Computed values

We ran DD-PBE0 on HSE06 geometries on interstitial Ta in diamond cubic Si (Fd-3m) (charge +1, spin 1, about C3v symmetry, nucleus: Si with 4 Si at 2.34 to 2.35 Å, 4.54 Å from the atom with the most spin, mean of 6 alike) (remark: the ground state is unsure; sensitive to the k-mesh; the isotropic part lacks core polarization) and found that its isotropic part of the ²⁹Si hyperfine tensor is -6.33 MHz and its silicon-29 dipolar hyperfine coupling constant (A∥ − A$_{iso}$)/2 is -0.14 MHz.